First-principles data

| Crystal | Symmetry | System | Theory | Result |
|---|---|---|---|---|
| Sn3Ge3N8 | Pm | (001) biaxial strain, ε∥ = -3%, ε⊥ = 0 | DFT (PBEsol) | total energy per atom referenced to zero strain 23.28 meV per atom; average in-plane normal stress (+ tensile, − compressive) -9.156 GPa |
| CeNi2Si2 | I4/mmm | on the lattice of CeNi2As2 | WC | average DOS within approximately ±0.2 eV of the Fermi level 1.316 states/eV per atom |